Simulation summary

Calculations on KNiF5 [C2/c] with DFT-r2SCAN yield a mean atomic volume of 14 Å³ per atom.
With the RPA on formation and cohesion (on PBEsol's orbitals), we obtain for YCu2Si2 [I4/mmm] a RPA formation energy of -0.60 eV per atom and a RPA atomization energy per atom of 4.43 eV per atom.
With r²SCANh, we obtain for CaThH6 [P4/mmm] a calculated E_g^dir of 0.98 eV, a density of 6.01 g/cc and a decomposition energy ΔE_d (compound minus competing phases) of 29 meV atom⁻¹.
With DFT-r2SCAN, we obtain for Tl4Cu2Fe4O9 [Cm] a formation energy of -1.2 eV per atom.
Calculations on KBSe3 [Cc] with r²SCAN+rVV10 yield a formation energy of -0.6 eV per atom.
Calculations on Ra4BiAsO [I4mm] with r²SCAN, harmonic yield a softest optical mode frequency at the Γ point (r2SCAN, negative for an unstable mode) of 30 cm⁻¹, a r2SCAN wavenumber of the highest optical mode at Γ excluding the non-analytical term of 258 cm⁻¹, a lowest phonon frequency at cell-doubling wave vectors from r2SCAN (negative values denote imaginary modes) of 11 cm⁻¹, a r²SCAN minimum phonon frequency (negative if imaginary, otherwise set to 0) of 0 cm⁻¹, a highest lattice vibrational frequency from the r2SCAN meta-GGA of 332 cm⁻¹ and a first moment of the normalized r2SCAN phonon density of states of 92 cm⁻¹.
Calculations on RbEuGdS3 [P3m1] with DFT-PBE yield a calculated energy band gap of 0.1 eV.
With DFT-r2SCAN, we obtain for GdCo3B2 [P6/mmm] a density of 9.09 g/cc, a decomposition energy ΔE_d (compound minus competing phases) of 39 meV atom⁻¹, a cohesive energy E_c of 5.46 eV per atom and a density of states at the Fermi energy of 0.27 per eV per atom.
Calculations on LaGa2H [P-6m2] with DFT-r2SCAN yield a net spin moment of 0.0 μ_B/atom.
Calculations on Mn4RuPd3 [I4/mmm] with DFT-r2SCAN yield a formation energy of -0.4 eV per atom.
With r²SCAN0, we obtain for LaLuCl6 [P312] a calculated energy band gap of 7.5 eV.
With r²SCAN+rVV10, we obtain for ordered MgBr1.5Cl0.5 [R-3m] (spin-unpolarized) a mean atomic volume of 41 Å³ per atom.
With r²SCAN+U, we obtain for FeCrF6 [Fm-3m] a density of 3.28 g/cc.
With r²SCAN+rVV10, we obtain for CsSbTe3 [P21/c] a formation energy of -0.5 eV per atom.
Calculations on Ta9Re2Ni2C7 [I4/mmm] with DFT-r2SCAN yield a net spin moment of 0.0 μ_B/atom.
Calculations on BaFe4O7 [P312] with r²SCAN+U yield a density of 4.91 g/cc and a decomposition energy ΔE_d (compound minus competing phases) of 8 meV atom⁻¹.
With an optimally tuned hybrid with spin-orbit coupling, we obtain for LiCuMgS2 [P3m1] a calculated energy band gap of 3.2 eV.
With DFT-r2SCAN, we obtain for LaZrGe [I4/mmm] (spin-unpolarized) a shear modulus G of 12 GPa and an elastic modulus (E) of 33 GPa.
Calculations on Cs2AgTaS4 [Fddd] with DFT-PBE yield a formation energy of -1.1 eV per atom.
Calculations on K2MgSn [Cmcm] with DFT-HSE06 yield a calculated E_g^dir of 0.77 eV.
Calculations on Na5Fe4O9 [Imm2] with r²SCAN+U yield a largest atomic magnetic moment of 3.73 Bohr magnetons, a μ_0M of 0.05 T and an E(lowest non-FM order) − E(FM) of -225 meV per magnetic atom.
With DFT-r2SCAN, we obtain for BaFeH8 [I-4m2] (spin-unpolarized) a formation energy of -0.2 eV per atom.
With a learned potential, which relaxed it where DFT didn't, we obtain for CsIrO4 [Ima2] a volume from machine-learning force field relaxation without DFT refinement of 19.26 Å³ per atom, a ΔE_f (MLIP-only relaxation) of -0.797 eV per atom and an energy relative to competing phases after MLIP-only relaxation of 155 meV atom⁻¹.
Calculations on CaPbO3 [Pnma] with DD-r²SCANH with spin-orbit coupling yield a DD-r²SCANH E_g(min. direct) − E_g(fundamental) of 0.00 eV.
With r²SCAN+U, we obtain for MgV5O6 [R-3m] a net spin moment of 0.0 μ_B/atom.
With r²SCAN+U, we obtain for KSc2F7 [C2] (no spin) a calculated energy band gap of 6.8 eV.
Calculations on LiCu3ZrS4 [P-43m] with DFT-HSE06 yield a calculated E_g^dir of 3.22 eV, a density of 3.86 g/cc and a decomposition energy ΔE_d (compound minus competing phases) of 27 meV atom⁻¹.
Calculations on Co4Fe5Ge3O16 [Cm] with DFT-r2SCAN yield a density of 5.62 g/cc, a decomposition energy ΔE_d (compound minus competing phases) of 31 meV atom⁻¹ and a cohesive energy E_c of 5.07 eV per atom.
With r²SCAN+rVV10, we obtain for AgNiCl4 [P-1] a net spin moment of 0.0 μ_B/atom.
Calculations on LaIBr2 [Cmcm] with DFT-HSE06 yield a calculated energy band gap of 3.1 eV.
Calculations on CaMgBeN2 [P4/nmm] with a fit to the RPA's screening (on r²SCAN's bands) yield a screening wave vector of 1.26 Å⁻¹.
With DFT-r2SCAN, we obtain for HfFeSi2 [Immm] (remark: the magnetic order is undecided) a net spin moment of 0.1 μ_B/atom.